Computed values

Formula & Space group & System & Method & Result & experiment \\
\hline
Tl₂InBr₃ & No. 38 & - & DD-RSH-CAM with spin-orbit coupling & calculated DD-RSH-CAM minimum direct gap minus fundamental gap 0.04 eV & - \\
GdRh₃ & No. 194 & - & r²SCAN & crystallographic density Dx 11.21 g cm⁻³; decomposition energy (negative if stable) -12 meV per atom; E_coh 5.65 eV per atom; electronic density of states at the Fermi level N(EF) 0.83 per eV per atom & - \\
Sc₃Zr₃CoBi₂ & No. 189 & - & LDA & ΔEf -0.48 eV per atom & - \\
CsBSe₃ & No. 14 & - & GGA-PBE & ΔEf -0.59 eV per atom & - \\
BaCr₂Bi₂ & No. 139 & - & r²SCAN+rVV10 & ΔEf -0.31 eV per atom & - \\
TmNiGe₂ & No. 71 & - & GGA-PBE & V/N 17.4 Å³ per atom & - \\
RbTl4F5 & I4/m & - & PBE0 & ΔEf -1.92 eV per atom & - \\
AcCl₂F & No. 12 & - & HSE06 & calculated Eg (direct) 6.60 eV & - \\
CaIn2S4 & Imma & - & HSE06 & calculated Eg (direct) 1.43 eV & CaIn2S4 (Fd-3m): band gap 1.98 eV \\
orthorhombic perovskite NaFeF₃ & - & - & r²SCAN+rVV10 & ΔEf -2.64 eV per atom & - \\
Bi2O3 & P-421c & - & GGA-PBE & ΔEf -1.18 eV per atom & Bi2O3 (P21/c): formation enthalpy -573.9 kJ/mol \\
RbGaSi₃As₄ & No. 8 & - & r²SCAN & ΔEf -0.31 eV per atom & - \\
β-NaBH₄ & No. 137 & - & HSE06 & calculated bandgap 7.62 eV & - \\
CePdP & No. 194 & - & r²SCAN & V/N 20.5 Å³ per atom & - \\
V₂(PO₄)N & No. 43 & transition: Néel & r²SCAN linear response, Monte Carlo & T_N (linear response) 393 K & - \\
LiAgFeF₆ & No. 15 & - & r²SCAN & V/N 12.1 Å³ per atom & - \\